DFT results

Q: What does r²SCANh give for SrMg4Hg3Si8P16 (I-4)?
A: The energy of formation is -0.37 eV/atom.

Task: estimate the r2SCAN result for Ba6Mg11F34 (P-1).
Answer: energy of formation -3.97 eV/atom

Q: What does r2SCAN give for M-type gadolinium tantalate?
A: The energy of formation is -3.51 eV/atom.

Task: estimate the r²SCAN+rVV10 result for Ge2Te3 (P-31m).
Answer: energy of formation -0.03 eV/atom

Task: estimate the HSE06 result for BaAs2O6 (C2/c).
Answer: energy of formation -1.80 eV/atom

Q: What does r2SCAN give for TbRe2SiC (Cmcm)?
A: The energy of formation is -0.56 eV/atom.

Task: estimate the r2SCAN result for Y5Ir2 (C2/c).
Answer: energy of formation -0.69 eV/atom

Task: estimate the r2SCAN result for Ba3SeO6 (R-3).
Answer: energy of formation -2.23 eV/atom

Q: What does r²SCAN+rVV10 give for Ga2AlSb3 (I-4m2)?
A: The energy of formation is -0.21 eV/atom.

Task: estimate the r²SCAN+rVV10 result for Tl2Zr3Te6 (C2/m).
Answer: energy of formation -0.86 eV/atom

Q: What does HSEsol give for Ca7Ag16HgTe16 (C2/m)?
A: The energy of formation is -0.73 eV/atom.

Q: What does r2SCAN give for Cu2HgSnSe3S (Cm)?
A: The energy of formation is -0.35 eV/atom.